RPBE gives B diffusion along the Σ9 (221)[1-10] symmetric tilt grain boundary in bcc Mo (remark: the same calculation in r2SCAN missed its lab check) a relative energy of substitutional B, referenced to the most stable B state there of 0.29 eV and a relative energy of interstitial B, referenced to the most stable B state there of 0.00 eV.